Computed values

orthorhombic LaPRh₂ (space group Cmcm, orthorhombic)
functional: r2SCAN meta-GGA
interband ε2 (0.5 eV): 37
interband ε2 (0.75 eV): 34
interband ε2 (1 eV): 30
interband ε2 (1.25 eV): 24
interband ε2 (1.5 eV): 24
interband ε2 (2 eV): 16

tetragonal BaIn₂PtZn (space group P4/nmm, tetragonal)
functional: r2SCAN meta-GGA
interband ε2 (3 eV): 8.1
interband ε2 (5 eV): 4.7